First-principles data

[r2SCAN+rVV10] (101) face of α-cristobalite (SiO2) bearing 4.9 single silanols (≡Si–OH) per square nanometre, reaction O-W(NtBu)2(NMe2)* → O-WH(NtBu)2* + MeN=CH2 (β-hydride elimination; following O-H* + W(NtBu)2(NMe2)2 → O-W(NtBu)2(NMe2)* + HNMe2; the grafted W is bonded to one O of the surface), A_cell = 1.63 nm²: highest occupied level of the slab (after the step, with any gaseous product gone, relative to vacuum) = -6.18 eV, lowest unoccupied level of the slab (after the step, with any gaseous product gone, relative to vacuum) = -2.43 eV, change in the cell's outward dipole (after the step, with any gaseous product gone, from the surface before the step) = -0.25 e Å